{"compound": "perovskite SrHfO3:Sn (6 Sn_Hf per 8 f.u.)", "system": "one special quasirandom structure relaxed to zero stress, space group P-1, pseudocubic a ≤ b ≤ c", "method": "DFT-LDA", "remark": "the same calculation in r2SCAN+rVV10 missed its lab check", "soft-mode frequency (E ∥ a) [cm-1]": 143, "polar soft-mode frequency ωSM along b [cm-1]": 152, "ω_soft (E ∥ c) [cm-1]": 156, "soft-mode fraction of the ionic dielectric tensor component ε_ion,aa": 0.25, "fractional soft-mode contribution to ε_ion along b": 0.12, "ratio of the soft-mode dielectric strength to the ionic permittivity along c": 0.10}
{"compound": "bare rutile SnO2(110)", "system": "ordered monolayer of the thiol C7H8S (R-SH → RS* + H*, R = benzyl, H* on a surface anion)", "method": "optB88-vdW on rev-vdW-DF2 geometries", "remark": "this kind of calculation missed its lab check; sensitive to the slab's thickness", "surface coverage that minimizes the energy per molecule (out of 2.33, 3.11 and 4.66) [molecules/nm²]": 2.33}
{"compound": "amorphous In-Ga-Zn oxide (In:Ga:Zn = 3:1:1)", "system": "O atom (neighbours Zn at 1.95 Å (which has 4 O), In at 2.11 Å (5 O), In at 2.15 Å (6 O), In at 2.20 Å (6 O); 2.27 Å from the defect) at an O vacancy with one H 3.9 Å away (charge +1; as H on metal; the missing O was bonded to 1 In and 3 Zn; the metals nearest to the vacant site are Zn at 2.0 Å, Zn at 2.1 Å, Zn at 2.4 Å, In at 2.5 Å and In at 3.0 Å)", "method": "HSE06 on r²SCAN geometries", "remark": "such values missed their lab check; a learned potential made the glass; the sign means little, as η is near 1", "oxygen-17 quadrupolar coupling C_Q [MHz]": 1.95, "quadrupolar asymmetry": 0.87}
{"compound": "CH3CH2I* dissociation to C2H5* + I* on C6H6/Mo(110) with 1.7 C6H6 species/nm²", "system": "periodic surface cell of 1.75 square nanometres", "method": "RPBE//rev-vdW-DF2", "remark": "not checked against measurements", "reaction energy with each species adsorbed separately [eV]": -1.62}
{"compound": "[Ga(H2PO4)3(H2O)3] in water", "system": "octahedral, singlet, ligand bound by 3 phosphoryl O, protonated at phosphoryl O ×6; ligand, in any protonation state: phosphate", "method": "B3LYP-D4/C-PCM with no outer waters", "remark": "a structure keeps a stray imaginary mode", "O–H distance for the bond involving the most positive hydrogen atom [Å]": 0.973, "zero-point energy [kJ/mol]": 507.8, "coordination number of gallium": 6}
{"compound": "α-quartz SiO2(10-10) with 7.6 vicinal OH/nm²", "system": "Cl atom (bonded to B; accepting an H bond from O; one of 3 alike) of intact adsorbed BCl3, areal coverage of 0.76 per square nanometer", "method": "PBEsol ΔSCF on r²SCAN+rVV10 geometries", "remark": "not checked against measurements", "Cl 2p3/2 core-level shift (CLS) from the line of Cl bound to B in gas-phase BCl3 [eV]": -1.86}
{"compound": "zinc-blende ZnS", "system": "Si_i migration, path: the lowest for long-range travel, charge 0", "method": "DFT (PBEsol)", "remark": "a doubtful electronic state; not checked against measurements", "migration barrier [eV]": 0.56}
{"compound": "hydroxylated bixbyite Y2O3(111) surface with 3.1 bridging OH groups per nm²", "system": "surface O atom (bonded to Y, and to Ti of the adsorbate; 0.7 Å above the adsorbate-free surface's top heavy atom) beside the adsorbed product of the step O-H* + Ti(NMe2)4 → O-Ti(NMe2)3* + HNMe2, areal coverage of 0.52 per square nanometer", "method": "r²SCAN ΔSCF on r²SCAN+rVV10 geometries", "remark": "its lab check passed, but had no case like this; the product may have lower forms", "O 1s binding energy (referenced to the vacuum level of the adsorbate-free surface, calibrated to one measured line) [eV]": 534.08, "O 1s relative binding energy (substrate line set to zero) [eV]": 1.19, "initial-state part of BE(O 1s) − BE(substrate O 1s) [eV]": 1.16, "O 1s XPS shift due to final-state effects, measured from the substrate's own peak [eV]": 0.03}
{"compound": "dissociation of adsorbed SiH4 into adsorbed SiH3 and adsorbed H on Si-terminated MnP-type RhSi(011) (axes b < a < c) precovered with 15.2 Si atoms/nm²", "system": "periodic surface cell of 1.58 square nanometres", "method": "optB88-vdW//rev-vdW-DF2", "remark": "the same calculation in rev-vdW-DF2 missed its lab check on clean surfaces' barriers; it binds differently on the clean surface", "change in transition-state energy from the clean surface, with both energies relative to the gas [eV]": 0.74}
{"compound": "Mo3Al", "space_group": "No. 223", "system": "Ca_Al", "method": "PBEsol on r²SCAN geometries", "remark": "not checked against measurements", "heat of solution of calcium (references: bulk Ca and bulk Al) [eV]": 4.59}
{"compound": "polar orthorhombic (Pca21) ZrO2 with Sc on 3.12% of the cation sites and Cl on 1.56% of the anion sites", "system": "stress-free, one quasi-random Zr31ScO63Cl cell, uniform polarization reversal with oxygen crossing the cation planes, through Pbcm", "method": "r²SCAN+rVV10", "mean anion displacement between the two polarization states, relative to the cations [Å]": 0.681, "effective anion charge averaged over the switching path [e]": -2.00}
{"compound": "single Mg atom adsorbed on clean InP(110)", "method": "r²SCAN+rVV10", "remark": "this method missed its lab check on metal adatoms; one such structure, met by chance", "adsorption energy referenced to the free atom, for the incorporated or reconstructed state [eV]": -2.419}
{"compound": "Si3H8 adsorbed on Si-terminated PtSi(011) (axes b < a < c) precovered with 3.8 CH3 per nm²", "system": "1.58 nm² cell", "method": "rev-vdW-DF2", "maximum Si-H bond length within the adsorbate [Å]": 1.50, "Si-Si bond length of the adsorbed species [Å]": 2.35}
{"compound": "rhombohedral LAO", "system": "vanadium replacing Al, spin state with total moment 1 μB for defect charge +1 and 2 μB for defect charge 0", "method": "r²SCAN + one-dimensional multiphonon theory with HSE06 coupling", "remark": "the carrier changes its orbital on the way; depends on where the coupling is taken; such values missed their lab check badly, and real capture can be far faster", "σp(T = 300 K) for direct multiphonon capture of a hole at a defect of charge 0 [cm²]": 1.1e-20}
{"compound": "a-In–Ga–Zn–O with cation ratio In:Ga:Zn = 1:3:6", "system": "In atom (bonded to 4 O; to 5 O without the defect; 3.82 Å from the defect) at an O vacancy with one H 2.9 Å away (charge -1; as H on metal; the missing O was bonded to 1 Ga and 2 Zn; the metals nearest to the vacant site are Ga at 1.5 Å, Zn at 1.7 Å, Zn at 1.8 Å, Zn at 2.7 Å and Ga at 3.3 Å)", "method": "r2SCAN meta-GGA", "remark": "not checked against measurements; a learned potential made the glass; metals trap two of the electrons, and in HSE06 such forms are almost never as stable as charge +1; without the cell's charged background, about 0.2 eV higher per unit of positive charge; with the core hole its sign may differ", "initial-state ΔBE(In 1s) vs. the In mean in the defect-free film [eV]": -0.03, "initial-state contribution to the In 1s binding energy shift, referenced to the same atom with no defect present [eV]": -0.32}
{"compound": "Sb-doped CdTe (F-43m, 4.5×10²⁰ cm⁻³, 3.12% of Te sites substituted)", "system": "neutral dopant repeated periodically, cell clamped at the dopant-free r2SCAN+rVV10 lattice, SO coupling ignored", "method": "TASK on r²SCAN geometries", "remark": "the same calculation in HSE06 missed its lab check", "computed hole-induced band gap change in the pristine host (jellium model, equal carrier density) [eV]": 0.016, "increase in the optical gap ΔEg,opt (undoped host, equal hole density in jellium) [eV]": 0.257, "optical effective mass of the undoped host with the same number of holes in a jellium background [m₀]": 0.622, "unscreened intraband plasma energy ħω_p of the undoped host cell charged with an equal number of holes in jellium [eV]": 1.00}
{"compound": "the second transition state in the aqueous cleavage of the Si-N bond of Si(NHSiH3)2(NH2)-NH2 (a cluster model of silicon nitride) by H3PO4", "system": "3 further explicit waters, etchant at 1 mol/L, associative path; at this point: 2 H transfers", "method": "ωB97M-V/SMD//B3LYP-D4", "Si(central)–N(leaving) Wiberg index": 0.67, "IAO partial charge of the central Si [e]": 1.72, "intrinsic atomic orbital (IAO) charge of the departing nitrogen [e]": -0.94}
{"compound": "MgZnSe2", "space_group": "P-4m2", "system": "Ga on Zn's site, an ordered alloy", "method": "r²SCAN+rVV10", "shortest Ga–Se bond length, q = +1 [Å]": 2.42, "off-center distance of the Ga dopant, charge state +1 [Å]": 0.00}
{"compound": "CCHCH2CHCCHCHC adsorbed on Pt(111)", "method": "optB88-vdW//rev-vdW-DF2", "remark": "the same calculation in rev-vdW-DF2 missed its lab check", "formation energy referenced to gas-phase CH4 and H2 [eV]": 7.98}
{"compound": "amorphous In-Zn oxide (In:Zn = 1:3)", "system": "Zn atom (bonded to 4 O; 1.51 Å from the defect) at an O vacancy (charge +2; the missing O was bonded to 4 Zn; nearest metals Zn at 1.5 Å, Zn at 1.9 Å, Zn at 2.8 Å, Zn at 2.9 Å and Zn at 3.0 Å)", "method": "r2SCAN meta-GGA", "remark": "not checked against measurements; a learned potential made the glass; includes a lasting rearrangement of the glass; without the cell's charged background, about 0.2 eV higher per unit of positive charge; with the core hole its sign may differ", "initial-state ΔBE(Zn 1s) vs. the Zn mean in the defect-free film [eV]": 0.55, "initial-state contribution to the Zn 1s binding energy shift, referenced to the same atom with no defect present [eV]": 0.44}
{"compound": "chlorinated (0001) surface of α-Al2O3 carrying 5.1 terminal (singly bonded) Cl and 5.1 bridging OH per nm²", "system": "surface Al atom (bonded to 3 O and Cl, and to O of the adsorbate; 1.9 Å below the adsorbate-free surface's top heavy atom; one of 2 alike) beside the adsorbed product of the step O-H* + Ti(OiPr)4 → O-Ti(OiPr)3* + iPrOH, areal coverage of 0.73 per square nanometer", "method": "r²SCAN+rVV10", "remark": "the product may have lower forms", "smallest bond length d(Al–O) [Å]": 1.77, "distance from Al to its farthest bonded O neighbor [Å]": 1.94, "length of the Al–Cl bond [Å]": 2.26, "r(Al_surf–O_ads) [Å]": 1.92}
{"compound": "reaction Ni(CH2CHCH2)(Cp)* → Ni(Cp)* + CH2CHCH2* on Ni/Si-terminated NiSi(111) precovered with 2.6 H per nm²", "system": "periodic surface cell of 1.16 square nanometres", "method": "optB88-vdW//rev-vdW-DF2", "remark": "the same calculation in rev-vdW-DF2 missed its lab check on clean surfaces' barriers; the barrier may be too high, as the path starts above the reactants' lowest state; the layer rearranges into a higher form than its reference, and a lower one may exist", "transition-state level on the energy profile, with the gas-phase reactant as zero [eV]": -0.43, "change in transition-state energy from the clean surface, with both energies relative to the gas [eV]": 1.13}
{"compound": "titanium monocarbide", "space_group": "No. 225", "system": "Sn in solid solution, chemical potentials bounded by the elemental phases or spontaneous vacancy formation, competing compounds not considered", "method": "PBEsol on r²SCAN geometries", "remark": "the same calculation in r2SCAN missed its lab check", "activation energy for C-vacancy-mediated diffusion at equilibrium under Ti-rich conditions, referenced to the most stable site [eV]": 3.07, "equilibrium Ea for C-vacancy-assisted diffusion from the ground-state site, C-rich [eV]": 5.08}
{"compound": "a Si vacancy near the interface of SiO2 on relaxed Si0.75Ge0.25(001)", "system": "3.8 Å into the Si0.75Ge0.25 from interface 1, at a site bonded to 1 Ge + 3 Si", "method": "HSE06 hybrid DFT", "remark": "one site in one model; the defect moves or rebonds away from this site", "net magnetic moment (spin only) in charge state 0 [μB]": 0.00, "closest Si···Ge approach across the vacancy at charge state 0 [Å]": 2.47}
{"compound": "pristine ZrN(100)", "system": "ordered monolayer of the thiol C4H10S (R-SH → RS* + ½ H2, R = butyl)", "method": "optB88-vdW on rev-vdW-DF2 geometries", "remark": "this kind of calculation missed its lab check", "surface coverage that minimizes the energy per molecule (out of 3.18, 3.82 and 4.77) [molecules/nm²]": 3.18}
{"compound": "aqueous oxidation of the Si-Sb bond of SiH2(OH)-SbH2 (a cluster model of antimony-doped silicon) by ClO⁻", "system": "3 extra explicit waters, c(etchant) = 1 mol/L, oxidation in one step", "method": "DLPNO-CCSD(T)/CBS//B3LYP-D4 plus ωB97M-V/SMD solvation", "remark": "this method missed its lab check; the change with temperature is unreliable; only the oxidant's O transfer was searched, and its Cl transfer may be much faster", "lg(k/s⁻¹) per bond from Eyring theory at 80 °C and c(etchant) = 1 mol/L": 5.8}
{"compound": "bare GaN(10-10)", "system": "reaction SiH2Cl2(g) → SiH2Cl* + Cl* (dissociative adsorption; SiH2Cl goes to the Ga atom and Cl to the N atom) at two top atoms that face each other across a trough (bare Ga and bare N), 1.32 nm² simulation cell", "method": "ωB97M-V//r²SCAN+rVV10", "remark": "not checked against measurements", "pre-reaction adsorption energy, negative when bound [eV]": -0.80, "reaction energy relative to the separated reactants [eV]": 1.03}
{"compound": "SiH4* → SiH3* + H*, Co/Si-terminated CoSi(100), 1.3 iPr-amd nm⁻² precoverage", "system": "1.56 nm² cell, iPr-amd: N,N'-diisopropylacetamidinate", "method": "optB88-vdW//rev-vdW-DF2", "remark": "the same calculation in rev-vdW-DF2 missed its lab check on clean surfaces' barriers; it may split as it lands; the saddle has no imaginary mode on a rigid slab; the saddle is mainly another motion than the bond's breaking", "reaction barrier measured from the adsorbed reactant [eV]": 0.08}
{"compound": "monoclinic hafnia", "system": "C_O-Lu_Hf pair, charge +2, spin 1/2, on the O site with 3 Hf at a mean 2.08 Å, about C1 symmetry, nucleus: Lu with 6 O at 2.13 to 2.28 Å and 1 C at 2.65 Å, part of the defect, 2.65 Å from the atom with the most spin", "method": "PBEsol on HSE06 geometries", "remark": "the isotropic part lacks core polarization", "isotropic hyperfine constant a_iso of lutetium-175 [MHz]": -8.00, "anisotropic ¹⁷⁵Lu hyperfine constant b (A∥ = a + 2b) [MHz]": 1.56}
{"compound": "a-In–Ga–Zn–O with cation ratio In:Ga:Zn = 1:4:1", "system": "O atom (bonded to 2 In and 2 Ga; to 1 In and 2 Ga without the defect; 3.30 Å from the defect) at an O vacancy (charge 0; the missing O was bonded to 1 In and 2 Ga; nearest metals Ga at 1.8 Å, In at 1.8 Å, Ga at 2.6 Å, Ga at 3.3 Å and Ga at 3.3 Å)", "method": "r2SCAN meta-GGA", "remark": "not checked against measurements; a learned potential made the glass; with the core hole its sign may differ", "initial-state ΔBE(O 1s) vs. the O mean in the defect-free film [eV]": -0.26, "initial-state contribution to the O 1s binding energy shift, referenced to the same atom with no defect present [eV]": 0.06}
{"compound": "elementary step CH2N* + * → CH2* + N* on Ni2Al3(10-11) with Al termination", "method": "optB88-vdW//rev-vdW-DF2", "remark": "the same calculation in rev-vdW-DF2 missed its lab check; a structure isn't fully relaxed", "reaction barrier measured from the adsorbed reactant [eV]": 1.00}
{"compound": "Al2O3/SiO2 gate stack on Si(001)", "system": "Si atom (bonded to 3 Si at 2.35 to 2.44 Å; 0.0 Å from the defect's centre; 0.5 Å into the Si from the Si/SiO2 interface at the channel's upper face) at a Si dangling bond (backed by three Si) (charge 0; spin moment 1 μB; 0.5 Å into the Si from the Si/SiO2 interface at the channel's upper face) in a stack", "method": "HSE06 hybrid DFT", "remark": "one small model of the interface", "Si IAO charge (ground state) [e]": -0.04}